1. YMn2AsN [Cmcm]: r²SCAN computed band gap 0.0 eV
2. Sr3CoSb2O9 [C2/m]: HSE06 computed band gap 2.3 eV
3. LiFeP [P4/nmm, tetragonal]: HSE06 computed band gap 0.3 eV
4. BaAl4O7 [Pnma, orthorhombic]: HSE06 computed band gap 6.0 eV
5. TlMnF3 [Pm-3m]: r2SCAN+U computed band gap 3.4 eV
6. La3NiRu [Pmmn, orthorhombic]: r²SCAN computed band gap 0.0 eV
7. Hf4MoZn3 [P4/mmm, tetragonal]: r²SCAN computed band gap 0.0 eV
8. Cu2Ti3O8 [C2/m, monoclinic]: HSE06 computed band gap 3.6 eV
9. K2LiCuF6 [Fm-3m, cubic]: r²SCAN computed band gap 2.0 eV
10. SrPaO2N [I4/mcm, tetragonal]: HSE06 computed band gap 3.5 eV
11. Na2CdF4 [Pbam, orthorhombic]: HSE06 computed band gap 6.1 eV
12. C14H11N3S2 [P-1, triclinic]: HSE06 computed band gap 1.7 eV
13. Sr2SiN2 [Cmce]: HSE06 computed band gap 0.0 eV
14. MgZrMoO6 [P4_2nm, tetragonal]: HSE06 computed band gap 3.0 eV
15. Cu3O2(PO4) [Cmc2_1, orthorhombic]: HSE06 computed band gap 2.5 eV
16. BaCu2InS4 [I-42m]: HSE06 computed band gap 0.0 eV